compound & space group & functional & computed electronic band gap [eV] & expt. \\
\hline
Ba₅HfN₄F₂ & Amm2 & HSE06 hybrid DFT & 1.8 & - \\
Rb₂MoSe₄ & Pnma & HSE06 hybrid DFT & 1.6 & - \\
SrLaMnFeO₆ & Cm & HSE06 hybrid DFT & 2.5 & - \\
SbH₃SO₄F₆ & P1̄ & HSE06 hybrid DFT & 6.8 & - \\
GaTi₅S₈ & C2/m & HSE06 hybrid DFT & 0.5 & - \\
SrMg4Au & Pmma & r2SCAN meta-GGA & 0.0 & - \\
ordered Cs₀.₅Rb₁.₅CuP & Pm & HSE06 hybrid DFT & 1.7 & - \\
C₈H₂₀NiO₄P₂S₄ & P2₁/c & HSE06 hybrid DFT & 3.5 & - \\
BaMnC & P4/nmm & HSE06 hybrid DFT & 0.0 & - \\
Ca5P3F & P63/mcm & HSE06 hybrid DFT & 1.3 & - \\
AgAsS₂ & C2/c & HSE06 hybrid DFT & 1.4 & AgAsS2 (phase not stated): band gap = 1.95 eV \\
AgNiF₂ & R3̄m & HSE06 hybrid DFT & 0.0 & - \\
Sc₄RhGe₈ & Pmm2 & r2SCAN meta-GGA & 0.0 & - \\
C14H12O3 & P-1 & HSE06 hybrid DFT & 4.0 & - \\
RbPdAs & C2/m & r2SCAN+rVV10 & 0.0 & - \\
Ca₂TiPd₃Sb₄ & P4̄m2 & r2SCAN meta-GGA & 0.0 & - \\
CaAgAs & P6₃mc & HSE06 hybrid DFT & 0.5 & - \\
SnBrCl & Pnma & HSE06 hybrid DFT & 3.4 & - \\
TaVB₃ & Cmcm & r2SCAN meta-GGA & 0.0 & - \\
CsHgScBr6 & P312 & r2SCAN+rVV10 & 2.5 & - \\
Na4CaP2 & R-3m & HSE06 hybrid DFT & 1.6 & - \\
Cr₂Rh₅Ir & Amm2 & r2SCAN meta-GGA & 0.0 & - \\
PdScF6 & P-1 & HSE06 hybrid DFT & 2.8 & - \\
ordered ScRhGa₁.₅Al₀.₅ & Cm & r2SCAN meta-GGA & 0.0 & - \\
BaVWO₆ & C2 & HSE06 hybrid DFT & 2.9 & - \\
MnTiO₃ (manganese titanate) & P1̄ & HSE06 hybrid DFT & 3.0 & - \\
Ba5Yb8Zn4O21 & I4/m & HSE06 hybrid DFT & 4.2 & - \\
KCe₂InBr₈ & P2/m & r2SCAN+U & 1.9 & - \\
ordered AgGa₀.₅Al₀.₅O₂ & P3̄m1 & GW (G0W0 from r2SCAN) & 2.5 & - \\
RbLiFe2Cl6 & P1 & HSE06 hybrid DFT & 3.7 & - \\
RhF₃ (rhodium trifluoride) & Pnma & r2SCAN meta-GGA & 1.2 & - \\
PdAu₂Bi₂Sb₂ & C2/m & HSE06 hybrid DFT & 0.0 & - \\